According to mBEEF, NbVNi₁₂In₂ in I4/mmm (remark: doubtful: it includes the strain energy of another functional's geometry) has an E_f of -0.19 eV per atom. At the r²SCAN+SOC level, a Nb₅S₄(101) slab in I4/m (12.5-Å-thick slab) shows a calculated bandgap of 0.00 eV. According to r2SCAN, a BaCu₂In(112̄0) slab in R3̄m (6.7-Å-thick slab) has a mean NN distance of 2.736 Å, a z_max − z_min of the slab's atomic positions of 5.014 Å and a shortest interatomic distance of 2.537 Å. According to r2SCAN, a HfTi₂C₂N(110) slab in I4mm (8.8-Å-thick slab) has a γ_surf of 1.49 J/m². At the r2SCAN level, a CoCrAs₂(100) slab in Pmn2₁ (6.9-Å-thick slab) shows a γ_surf of 1.35 J/m². At the HSE06 level, Mn substituting for Fe (site 2 of 2) in angelellite (Fe₄As₂O₁₁) (1-in-8 replacement) (remark: not the ground state; doubtful: it includes the strain energy of another functional's geometry) shows an energy of substitution of -0.49 eV. At the r2SCAN level, the (010) surface of Pd2Cu3Ga8 in Cmmm (12.3 Å film) shows a mean NN distance of 2.493 Å, a z_max − z_min of the slab's atomic positions of 11.77 Å and a shortest interatomic distance of 2.422 Å. At the PBEsol level, a RhPt(100) slab in P4/nmm (10.9-Å-thick slab) shows a vacuum work function of 5.02 eV. At the BEEF-vdW level, a La₃IrNi₂Sn₃(101̄0) slab in P6̄2m (6.4-Å-thick slab) shows an electronic DOS in a window of about ±0.2 eV centered on the Fermi energy of 0.776 states/eV per atom. At the r2SCAN level, a neutral H interstitial in CuO in I4/m (32-atom cell) shows an electronic DOS in a window of about ±0.4 eV centered on the Fermi energy of 0.519 states/eV per atom. At the r2SCAN level, HgCoS₂ in R3̄m shows an electronic DOS in a window of about ±0.4 eV centered on the Fermi energy of 0.468 states/eV per atom. According to r2SCAN, Cu₃Al₅ in C2/m has an E_f of -0.11 eV per atom.